DFT results

We ran PBEsol on hcp Hf (P63/mmc, hexagonal) and found that its shear modulus is 56 GPa and its Young's modulus is 145 GPa. In experiments on it, the shear modulus is 55.8 GPa (polycrystal, 293 K) and the Young's modulus is 137 GPa (polycrystal, 298 K).